Compound & Space group & Case & expt. & Method & Remark & Result \\
\hline
ZnP2 (zinc diphosphide) & I4122, tetragonal & same cell size and shape as CdP2 & unstrained ZnP2 (black modification (type 2)): band gap = 1.6 eV (single crystal, 2 K, from C exciton series, E parallel to c) & DFT (r2SCAN) & - & calculated bandgap energy 0.68 eV \\
ordered Mg0.5Hg0.5SnP2 & I-4, tetragonal & - & - & MACE-MPA-0 (machine-learned potential) & - & G_VRH 19.83 GPa; Young's modulus (Voigt–Reuss–Hill average) 54.08 GPa; C11 84.54 GPa; C12 57.26 GPa; C13 57.19 GPa; C33 83.98 GPa \\
Ti3MoCo2 & P4/mmm, tetragonal & - & - & optB88-vdW & - & average volume per atom 13.9 A^3/atom \\
Cd2AlBiO6 & R3, rhombohedral & - & - & DFT (r2SCAN) & without LO-TO splitting & highest phonon wavenumber at q = 0 (without LO–TO splitting) 668 cm⁻¹ \\
Pt5Al3 & Cmmm & - & - & DFT-PBEsol & - & average volume per atom 14.4 A^3/atom \\
TiMo & Fd-3m, cubic & - & - & DFT-PBEsol & - & electron-phonon mass enhancement parameter λ 1.038; electron mean free path (EMFP) at 300 K 1.979 nm \\
ordered Cd0.75Zn0.25S0.25Te0.75 & P3m1, trigonal & - & - & BEEF-vdW & without LO-TO splitting & highest phonon wavenumber at q = 0 (without LO–TO splitting) 251 cm⁻¹ \\
In3AlN3Sb & P3m1, trigonal & same cell size and shape as In3AlN3As & - & DFT-PBEsol & - & lowest Γ-point phonon frequency excluding acoustic modes (imaginary reported as negative) 30.44 cm⁻¹ \\
Mg3BN3 & P4/mmm & started as P4/mmm & - & PET-OMat-S (machine-learned potential) & - & K_0 111 GPa \\
LiSrCuF6 & P312 & +2.25% uniaxial strain along [1-100], other dimensions held & - & hybrid DFT (HSE06) & - & magnetization M 0.22 μB per atom \\
Lu2AgSn & Fm-3m, cubic & - & - & PET-OMat-S (machine-learned potential) & without LO-TO splitting & highest phonon wavenumber at q = 0 (without LO–TO splitting) 128 cm⁻¹ \\
MgYPt2 & Fm-3m, cubic & - & - & hybrid DFT (HSE06) & doubtful: it includes the strain energy of another functional's geometry & E_form -1.13 eV atom⁻¹ \\
Nb4C2PS & P-6m2 & - & - & SevenNet-l3i5 (machine-learned potential) & - & C44 76.89 GPa; Poisson's ratio (Hill) 0.327; longitudinal wave velocity of the polycrystalline aggregate 6.228 km s⁻¹; transverse wave speed c_T in a polycrystalline solid 3.156 km s⁻¹; Debye temperature Θ_D from the average sound velocity 437.6 K \\
Mg4SnZnO6 & C2/m & - & - & hybrid DFT (HSE06) & - & average volume per atom 10.6 A^3/atom \\
Ag2GaBO4 & I-4 & +0.75% biaxial strain in the (001) plane & - & DFT-PBEsol & - & lowest Γ-point phonon frequency excluding acoustic modes (imaginary reported as negative) 54.87 cm⁻¹ \\
SnPbW2S8 & P1, triclinic & - & - & r2SCAN+rVV10 & - & D(E) averaged from about 0.4 eV below to about 0.4 eV above E_F 0.359 states/eV per atom; G_VRH 14.68 GPa; Young's modulus (Voigt–Reuss–Hill average) 37.82 GPa; frequency of the highest optical mode at Γ in the computed cell 388.9 cm⁻¹; mixing energy relative to SnWS4 and PbWS4 in the Cm structure 12.47 meV atom⁻¹; Poisson's ratio (Hill) 0.288 \\